{"formula": "the reaction iPr-amd* → CH3CH(CH3)NC(CH2)NCH(CH3)CH3* + H* on Ni/Si-terminated NiSi(111)", "case": "iPr-amd: N,N'-diisopropylacetamidinate", "xc": "RPBE//rev-vdW-DF2", "remark": "not checked against measurements", "ΔEr (each adsorbed species calculated separately) [eV]": 0.14}